Crystal; Space group; System; Functional; Remark; Result
ordered SrTe₀.₅Se₀.₅; #166; at 300 K; r2SCAN+rVV10; -; "a-axis lattice thermal conductivity of a single 100 nm grain 5.6 W/(m·K); single-grain lattice thermal conductivity κl (b axis, 100 nm grain) 5.6 W/(m·K); lattice thermal conductivity along the c axis within a single 100 nm grain 6.0 W/(m·K)"
GaGeO₃; #162; free carriers (electrons); r2SCAN + spin-orbit coupling; -; "(S²σ/τ)_max at room temperature 2.3 ×10¹⁰ W/(m K² s); (S²σ/τ)_max at T = 600 K 6.2 ×10¹⁰ W/(m K² s); (S²σ/τ)_max at T = 900 K 11 ×10¹⁰ W/(m K² s)"
PbAl(OH)₂F₃; #2; -; r2SCAN+rVV10; -; "NN O–H separation 0.98 Å; NN H–F separation 1.67 Å; NN Al–F separation 1.80 Å; NN Pb–O separation 2.41 Å"
famatinite-type Cu₃SbSe₄; -; -; r2SCAN; -; "relative change in cell parameter a (%) for a relative volume change of 1% 0.33; Δc/c (%) per 1% ΔV/V 0.34"
MnC10O2N8H8; P-1; -; r2SCAN+rVV10 and HSE06; -; "electronic dielectric constant 3.01; ionic contribution to the dielectric constant 1.31; index of refraction (n) 1.74; birefringence 0.548; sub-bandgap reflectance 0.072; high-frequency polarizability α∞ 29.6 Å³ per formula unit"
HoBi2O4Br; P4/mmm; at 300 K; r2SCAN; -; "lattice thermal conductivity along the a axis 9.5 W/(m·K); lattice contribution to the b-axis thermal conductivity 9.5 W/(m·K); c-axis phonon thermal conductivity kph 1.4 W/(m·K)"
Ag3TaTe2Se2; Cmm2; electrons; HSE06 + spin-orbit coupling; -; "S at carrier concentration 1e+18 cm⁻³ and T = 900 K -726 uV/K; S at carrier concentration 1e+19 cm⁻³ and T = 900 K -528 uV/K; S at carrier concentration 1e+20 cm⁻³ and T = 900 K -331 uV/K; S at carrier concentration 1e+21 cm⁻³ and T = 900 K -138 uV/K"
AuPS₂; #6; at 300 K; r2SCAN+rVV10; -; "lattice thermal conductivity along the a axis 12 W/(m·K); lattice contribution to the b-axis thermal conductivity 18 W/(m·K); c-axis phonon thermal conductivity kph 3.4 W/(m·K)"
Eu2H3Br; P-3m1; -; r2SCAN; -; "F_vib(50 K) 86 meV/atom; F_vib(100 K) 82 meV/atom; F_vib(200 K) 66 meV/atom; F_vib(298 K) 43 meV/atom; F_vib(600 K) -58 meV/atom; F_vib(1000 K) -243 meV/atom"
vanadium monoxide; #59; -; r2SCAN+U; -; "F_vib(50 K) 65 meV/atom; F_vib(100 K) 64 meV/atom; F_vib(200 K) 57 meV/atom; F_vib(298 K) 44 meV/atom; F_vib(600 K) -35 meV/atom; F_vib(1000 K) -196 meV/atom"
Rh₂O₂F₃; #15; -; r2SCAN; -; magnetic moment per atom 0.00 μ_B/atom
RbLuBeF6; P21/m; at 300 K; r2SCAN; -; "lattice thermal conductivity 2.2 W/(m·K); isotopically pure κph 2.2 W/(m·K); phonon thermal conductivity κph in grains of size 100 nm 1.8 W/(m·K); lattice thermal diffusivity 0.89 mm²/s; CV 2.53 MJ/(m³ K); mode-heat-capacity-weighted average anharmonic linewidth as a percentage of frequency 3.4"
SrCaNiF₆; #163; -; r2SCAN+U; without LO-TO splitting; highest phonon wavenumber at q = 0 (without LO–TO splitting) 474 cm⁻¹
SrNb8O14; Pbam; -; r2SCAN; -; "maximum phonon wavenumber 760 cm⁻¹; frequency of the highest longitudinal optical (LO) mode at the Γ point 760 cm⁻¹; mean phonon frequency 350 cm⁻¹; Debye temp. (from avg. phonon frequency) 671 K; maximum phonon gap 22 cm⁻¹; zero-point energy 65.0 meV/atom"
LiBrO₄·3H₂O; #186; free carriers (electrons); r2SCAN + spin-orbit coupling; -; "(S²σ/τ)_max at room temperature 3.7 ×10¹⁰ W/(m K² s); (S²σ/τ)_max at T = 600 K 9.3 ×10¹⁰ W/(m K² s); (S²σ/τ)_max at T = 900 K 14 ×10¹⁰ W/(m K² s)"
L21 ScAu₂In; -; -; r2SCAN; -; "F_vib(50 K) 17 meV/atom; F_vib(100 K) 8 meV/atom; F_vib(200 K) -24 meV/atom; F_vib(298 K) -68 meV/atom; F_vib(600 K) -246 meV/atom; F_vib(1000 K) -543 meV/atom"